gaseous Cu(dmamp) (dmamp: 1-dimethylamino-2-methyl-2-propoxo) was studied in PBE0-D3(BJ), where its coordination bond length Cu-O, central atom to ligand equals 1.862 Å, its coordination bond length Cu-N, central atom to ligand equals 2.050 Å, its intrinsic atomic orbital charge on the central Cu equals 0.63 e and its q_Bader(Cu), central atom equals 0.57 e.
gaseous Cu(OMe) (name: methoxocopper) was studied in ωB97X-D3(BJ), where its Cu-O internuclear distance equals 1.793 Å.
gaseous Cu(OH)(Me-amd)⁻ (singlet, rearranged, anion of: (N,N'-dimethylacetamidinato)(hydroxo)copper) was studied in ωB97X-D3(BJ), where its Cu-O internuclear distance equals 1.842 Å and its shortest Cu–N interatomic distance equals 1.899 Å.
gaseous Cu(dmap)⁻ (doublet, anion of: (1-dimethylamino-2-propoxo)copper) was studied in ωB97X-D3(BJ), where its Cu-O internuclear distance equals 1.951 Å, its Cu-N internuclear distance equals 2.448 Å and its bond angle ∠(N–Cu–O) equals 80 °.